Calculated properties

pentatitanium trisilicide in P63/mcm, H trapped at a vacancy of Si by RPBE on rescaled r2SCAN geometries (remark: not checked against measurements) -> log10 of the vacancies per host atom needed to trap half of the H (100 °C) -5.6, log10 of the vacancies per host atom needed to trap half of the H (400 °C) -3.5, log10 of the vacancies per host atom needed to trap half of the H (800 °C) -2.5
TiTaN2 in I41/amd, H trapped at a vacancy of Ta by PBEsol on rescaled r2SCAN geometries (remark: not checked against measurements; the real crystal is probably full of vacancies, unlike this ideal one; the lone vacancy reconstructs, with one Ti atom moved from its own site to a site of Ta) -> log10 of the vacancies per host atom needed to trap half of the H (100 °C) -22.8, log10 of the vacancies per host atom needed to trap half of the H (400 °C) -12.9, log10 of the vacancies per host atom needed to trap half of the H (800 °C) -8.3